First-principles data

KNaLiSb (space group R3m, No. 160)
functional: DFT (PBEsol)
remark: doubtful: the gap is so narrow that the bands may be inverted
hole mass (harmonic mean over directions): 0.491 m_e